r²SCAN+rVV10 gives (Ge, Ce):ZrO2, antipolar orthorhombic Pbca, Ge/(all cations) = 3.12%, Ce/(all cations) = 3.12% (fully relaxed, single Zr30GeCeO64 SQS) a volume per cation site of 33.69 Å³. ωB97X-D3(BJ) predicts that the gas-phase ligand exchange SiH(N(CH3)2)3 + Al(CH3)3 → SiH(CH3)(N(CH3)2)2 + Al(N(CH3)2)(CH3)2 has a Si-C distance (new bond, first product) of 1.87 Å, a Mayer bond order of the new Si-C bond in the first product of 1.13, a Hirshfeld partial charge on the Si atom of the first product of 0.40 e, an Al-N distance (new bond, second product) of 1.78 Å, a Mayer bond order of the second product's new aluminum–nitrogen bond of 1.14 and an Al Hirshfeld charge (product 2) of 0.57 e. ωB97X-D3(BJ) predicts that BCl2F + HF → BClF2 + HCl (gas-phase protonolysis) has a B-F distance (new bond, first product) of 1.32 Å, a Mayer bond order of the new B-F bond in the first product of 1.26, a Hirshfeld partial charge on the B atom of the first product of 0.34 e, a H-Cl distance (new bond, second product) of 1.28 Å and a Mayer bond order of the second product's new hydrogen–chlorine bond of 0.99. r²SCAN + T-matrix and Boltzmann transport gives potassium on a lattice site in c-Si (q = 0, 1 unpaired e⁻, off-site K) (remark: this method missed its lab check; leaves out scattering by the defect's spin or reorientation; rough, as an atom is too loosely held to be harmonic) a defect concentration at which κ_latt(300 K) is 10% below its defect-free value of 1.9e+18 per cm³ and a defect concentration at which κ_latt(300 K) is 50% below its defect-free value of 3.2e+19 per cm³. harmonic transition-state theory on rev-vdW-DF2 predicts that the reaction Al(CH3CH(CH2)CH3)3Cl* + ZrCp2Cl* → Zr(CH3CH(CH2)CH3)Cp2Cl* + Al(CH3CH(CH2)CH3)2Cl* on Al-terminated D023-ZrAl3(110) (remark: this method missed its lab check on barriers; a much lower path may exist; only an estimate, as no saddle converged) has a log10 of the forward rate constant in site⁻¹ s⁻¹ at 200 °C and unit coverages of -6.5, a log10 of the forward rate constant in site⁻¹ s⁻¹ at 300 °C and unit coverages of -3.2, a log10 of the forward rate constant in site⁻¹ s⁻¹ at 400 °C and unit coverages of -0.8 and a log10(k_rev/s⁻¹) at 300 °C, per site at unit coverages of -1.0. rev-vdW-DF2 predicts that the reaction Al(dmap)(CH3)* → Al(CH3)* + dmap* on Al/Cu-terminated η2-CuAl(001) (axes b < c < a) (dmap: 1-dimethylamino-2-propoxide) (remark: DFT didn't follow the whole path) has an Al-O separation at the saddle point for the dissociating bond of 3.13 Å, a magnitude of the imaginary vibrational wavenumber at the saddle point, slab kept rigid of 69 cm-1 and a ZPVE correction to the forward barrier height of -0.04 eV. DFT-r2SCAN predicts that silicon at the gallium position in CuAu-I ordered InGaAs2 in #115 (In and Ga in alternate (001) planes (the real alloy is mostly random), charge +1, D2d symmetry, local vibrational mode: the 2nd highest of 2) has a KE(defect Si)/KE(mode) of 0.81, a fractional contribution to the mode's kinetic energy from the largest contributor of 4 arsenic atoms 2.41 Å from the defect's silicon of 0.04, a kinetic energy distribution (KED) fraction for the 2nd most contributing of 4 As atoms located 2.41 Å from the defect Si of 0.04, a kinetic energy distribution (KED) fraction for the 3rd most contributing of 4 As atoms located 2.41 Å from the defect Si of 0.04, a proportion of the mode's vibrational kinetic energy localized on one As neighbor 2.41 Å from the Si of the defect (4th highest of 4 such neighbors) of 0.04 and an angle between the c axis and the displacement of the defect Si atom of 2 deg. r²SCAN+rVV10//rev-vdW-DF2 predicts that the reaction Cu(hfac)(cod)* → Cu(cod)* + hfac* on Al-terminated θ-CuAl2(001) precovered with 1.6 hfac per nm² (1.83 nm² cell, cod: 1,5-cyclooctadiene, hfac: hexafluoroacetylacetonate) (remark: the same calculation in rev-vdW-DF2 missed its lab check on clean surfaces' barriers; the barrier may be far too high, as the path may not begin at the reactant's lowest pose; the surface itself rearranges; the layer rearranges into a higher form than its reference, and a lower one may exist) has an apparent activation energy relative to the gas-phase reactant of -1.93 eV. DFT-PBEsol predicts that W diffusion along the coincidence interface of Ru(0001) with N-terminated TiN(111) (16:13 lattice match, 13.9° rotation, strains of 0.3% and 0.3% in TiN) (remark: the same calculation in r2SCAN missed its lab check; an idealized interface) has a segregation energy relative to the most stable site in bulk Ru (negative = favourable) of -1.07 eV. DFT-PBEsol predicts that the band of the O-H stretch of OH bonded to Si (one mode per cell) at the reacting site before the step Hf-O-H* + ZrCl4 → Hf-O-ZrCl3* + HCl (earlier: HfCl4 binds at O-H and loses Cl as HCl, then H2O replaces the grafted group's Cl with OH, releasing HCl (three times)) on low-cristobalite SiO2(101) (single-silanol coverage: 4.9 nm⁻²) (cell area 1.6 nm²) (remark: such values missed their lab check in r2SCAN+rVV10) has a wave number (harmonic) of 3670 cm-1. TASK on r²SCAN geometries gives SnO2 (tetragonal, P42/mnm) with 2.08% As occupancy of the Sn site (5.7×10²⁰ cm⁻³) (periodic charge-neutral doping, pristine r2SCAN lattice constants, SOC not included) (remark: not checked against measurements) an rms electron–defect scattering matrix element of the dopant multiplied by supercell volume Ω, for q = 0.57 Å⁻¹ at 1.07 eV from the conduction band edge of 290 eV Å³. RPBE on rescaled PBEsol geometries predicts that triangular 6-atom Ti islands on the (0001) surface of Ti in P63/mmc (unreconstructed, one layer high on the crystal's own sites, 6×6 cell, one bounded by A steps (square microfacets) and one by B steps (triangular microfacets)) (remark: not checked against measurements; includes the corners and the periodic images) has an excess energy of the island bounded by A steps over that bounded by B steps of 156 meV and a [E(A-step island) − E(B-step island)]/(perimeter in atomic spacings) of 15.0 meV. r²SCAN on HSE06 geometries gives an interstitial oxygen atom complexed with magnesium at the silicon position in β-Si3N4 (charge -1, spin 1/2, about Cs symmetry, nucleus: N with 2 Si at 1.64 to 1.66 Å and 1 Mg at 1.92 Å, 2.75 Å from the atom with the most spin, mean of 2 alike) a ¹⁴N nuclear quadrupole coupling constant of 1.47 MHz and a Voronoi spin population of the atom of 0.031 electrons. harmonic transition-state theory on rev-vdW-DF2 predicts that the elementary step Ir(cyclo[C(CHCH3)CHCHCHCH])(COD)* → Ir(COD)* + cyclo[C(CHCH3)CHCHCHCH]* over Ir(211) (cod: 1,5-cyclooctadiene) (remark: this method missed its lab check on barriers) has a log10(k_rev/s⁻¹) at 300 °C, per site at unit coverages of -2.4. harmonic transition-state theory on RPBE//rev-vdW-DF2 predicts that the reaction MoCp2Cl2* + Al* → MoCp2Cl* + AlCl* on Mo(110) precovered with 14.3 Al per nm² (1.75 nm² cell) (remark: the barrier may be too high, as the path starts above the reactants' lowest state; a lower path, on which other bonds change too, may exist; may be too fast, as any rise to the separated fragments isn't counted) has a log10 of the forward rate constant in site⁻¹ s⁻¹ at 200 °C and unit coverages of -0.2, a log10 of the forward rate constant in site⁻¹ s⁻¹ at 300 °C and unit coverages of 1.7 and a log10 of the forward rate constant in site⁻¹ s⁻¹ at 400 °C and unit coverages of 3.0. optB88-vdW//rev-vdW-DF2 predicts that Si2H6 on the Si-terminated (10-12) surface of TaSi2 precovered with 9.2 Cl/nm² (surface cell area 1.53 nm²) (remark: the same calculation in rev-vdW-DF2 missed its lab check on clean surfaces; the surface itself rearranges; the layer rearranges into a lower form than its reference; it may split as it lands; may include a further rebuilding of the surface; the layer is metastable) has a chemisorption or physisorption energy (negative if bound) of -0.39 eV. rev-vdW-DF2 gives CH3C(CH3)NC(CH3)N adsorbed on Al/Ni-terminated NiAl(110) precovered with 12.8 Al per nm² (0.94 nm² cell) (remark: this method missed its lab check on clean surfaces) a ΔE_form with CH4, NH3 and H2 gases as the energy reference of 3.80 eV and a ΔE_ads relative to the clean surface (positive = weaker adsorption) of -0.60 eV. HSE06 ΔSCF on r²SCAN+rVV10 geometries predicts that a Si atom (bonded to 4 O) of intact adsorbed Si(OEt)4 on clean Ge(100)-p(2×2) with buckled dimers (surface coverage 0.78 nm⁻²) (remark: not checked against measurements) has a core-level Si 2p3/2 binding-energy shift (relative to Si bonded to 4 O in gaseous Si(OEt)4) of 0.30 eV. r²SCAN+rVV10 predicts that the band of the O-H stretch of weakly hydrogen-bonded OH bonded to three La (the lower in wavenumber of 2 such; one mode per cell) at the reacting site before the step O-H* + O-HfCl3* → (O)2HfCl2* + HCl (earlier: HfCl4 binds at O-H and loses Cl as HCl) on hydroxylated hexagonal La2O3(0001) surface with 10.0 OH/nm² (cell area 1.2 nm²) (remark: not checked against measurements; one of several forms of this termination) has a per-cell infrared absorption intensity for light polarized normal to the surface of 25 km/mol. r²SCAN+rVV10//rev-vdW-DF2 predicts that the reaction of 1,3-cyclohexadiene (chd*) to cyclo[CH2CHCHCHCHCH]* + H* on CH2CHCH2-covered Rh(111) with 3.0 CH2CHCH2 per nm² (1.01 nm² cell, chd: 1,3-cyclohexadiene) (remark: the same calculation in rev-vdW-DF2 missed its lab check on clean surfaces' barriers; the barrier may be too high, as the path starts above the reactants' lowest state; the layer rearranges into a higher form than its reference, and a lower one may exist; the slab's lower magnetic state isn't used; the clean surface's value is doubtful) has a transition-state energy relative to that on the clean surface, both referenced to the gas phase of 1.21 eV. r²SCAN with HSE06 band edges predicts that boron at the tantalum position in Aurivillius-phase SrBi2Ta2O9 in #36 (μ_i = μ_i(pure element) for every species) (remark: not checked against measurements) has a midgap formation energy of 5.95 eV and a most stable charge state with the Fermi level at midgap of -2 e. PBEsol ΔSCF on r²SCAN+rVV10 geometries predicts that an N atom (bonded to 2 C and Si, and to Hf of the surface; one of 2 alike) of intact adsorbed SiMe2(NMe2)2 on amorphous HfO2 with 6.7 F atoms/nm² (surface coverage 0.84 nm⁻²) (remark: not checked against measurements; one small patch, and a learned potential made the glass; the surface is metastable, as it has a lower form) has a N 1s core-electron binding energy shift (ΔCEBE) from N with 2 C and one Si as bonded neighbors in an isolated Me2Si(NMe2)2 molecule of 1.51 eV. r²SCAN molecular dynamics gives the recoil ejection of Ga(OH) from the surface of reconstructed amorphous InGaZnO4 with OH (16.61 eV recoil of Ga(OH) as a whole along the outward surface normal, 3 Ga-O bonds to the surface, Ga 2.48 Å below the highest atom, 1.16 nm² cell, 0 K, single trajectory, departing fragment = kicked atoms plus any ligands still attached, minus any atoms that broke away) (remark: may be off, as the trajectory didn't conserve energy well; a learned potential made the glass) a surface-ward force on the departing fragment at 82.23 fs of 2.46 eV/Å, a surface-ward force on the departing fragment at 100.23 fs of 0.68 eV/Å, a surface-ward force on the departing fragment at 121.23 fs of 1.95 eV/Å, a surface-ward force on the departing fragment at 143.43 fs of 0.29 eV/Å, a surface-ward force on the departing fragment at 172.35 fs of 1.12 eV/Å and a surface-ward force on the departing fragment at 205.35 fs of 2.35 eV/Å. PBEsol ΔSCF on r²SCAN+rVV10 geometries predicts that a surface Al atom (bonded to 3 O, and to Cl of the adsorbate; 0.5 Å above the adsorbate-free surface's top heavy atom) beside the adsorbed product of the step BCl3 → BCl2* + Cl* on clean α-Al2O3(0001) (surface coverage 0.73 nm⁻²) (remark: its lab check passed, but had no case like this; the product may have lower forms) has an Al 2p3/2 BE shift from the substrate signal of -0.50 eV.